First-principles data

We ran DFT-r2SCAN on Fe3Ni3Ga2 (space group Pmmm) and found that its electrons per atom (filled shells, Fe 3d) is 6.7, its band centre from the Fermi level (filled shells, Fe 3d) is -3.09 eV, its electrons per atom (filled shells, Ni 3d) is 8.8, its band centre from the Fermi level (filled shells, Ni 3d) is -2.22 eV, its electrons per atom (filled shells, Ga 4s) is 1.3 and its band centre from the Fermi level (filled shells, Ga 4s) is -7.55 eV.